## bare CoSi2(111), ending in a Si-Co-Si trilayer, surface Si atom (bonded to 3 Co and 2 Si, and to 2 O of the adsorbate; 0.1 Å above the adsorbate-free surface's top heavy atom) beside intact adsorbed O3, coverage 0.91 per nm²
r2SCAN+rVV10 results
remark: at best metastable, as a reacted form is lower
smallest bonded Si–Co distance: 2.14 Å
maximum bond distance r_max(Si–Co): 2.35 Å
Si-Si bond distance: 2.56 Å
d(Si–O_ads): 1.77 Å